Calculated properties

GAM gives a tantalum-on-hafnium substitution in HfTiNi2Ge4 [P4mm] (1 out of 4) (remark: doubtful: it includes the strain energy of another functional's geometry) a substitution energy of 0.72 eV.
r2SCAN+rVV10 gives an antimony-on-selenium substitution (site 1 of 3) in Be2Zn5S4Se3 [R3m] (1 out of 9) (remark: doubtful: it includes the strain energy of another functional's geometry) a substitution energy of 3.08 eV.
r2SCAN+D3(BJ) gives an arsenic-on-nitrogen substitution in In6NP5 [P3m1] (1 out of 4) a substitution energy of -1.93 eV.
vdW-DF2 predicts that Ni substituting for Fe (next to 6 Al and 2 Ga) in Fe4GaAl3 [Pmmm] (1 in 16) (remark: doubtful: it includes the strain energy of another functional's geometry) has a substitution energy of -0.68 eV.
r2SCAN gives Pt substituting for Zn (6-fold site) in Zn2TiO4 [P4322] (1 in 8) a substitution energy of 4.08 eV.
rev-vdW-DF2 gives Hf substituting for Ta in Ta2Si [I4/mcm] (1 in 16) (remark: doubtful: it includes the strain energy of another functional's geometry) a substitution energy of -0.26 eV.
HSE06 gives Hg substituting for Zn (site 2 of 3) in Mg3Cd2Zn3Se8 [Pm] (1 in 6) (remark: doubtful: it includes the strain energy of another functional's geometry) a substitution energy of 1.03 eV.
r2SCAN predicts that H substituting for N in Ti7GaN2 [Fm-3m] (1 in 8) has a substitution energy of 3.61 eV.